Calculated properties

formula & system & functional & remark & Fermi contact term of the C$\bar{1}$3 hyperfine interaction on the highest-spin-density atom, charge state -1 [MHz] \\
\hline
V_Si near the interface of SiO$_2$ on the polar faces of 4H-SiC, model 3 & z = 5.8 Å on the 4H-SiC side of interface 1 (Si-face (0001) 4H-SiC against SiO$_2$), bonded to 4 C atoms & DFT-HSE06 & one site in one model; this method missed its lab check & 46.3 \\